DFT results

WC predicts that Ag<sub>2</sub>MgSiSe<sub>2</sub>S<sub>2</sub> [Pc, #7] (remark: doubtful: it includes the strain energy of another functional's geometry) has a mixing enthalpy with respect to Pmn21 MgAg<sub>2</sub>SiSe<sub>4</sub> and Pmn21 MgAg<sub>2</sub>SiS<sub>4</sub> of 3.626 meV per atom.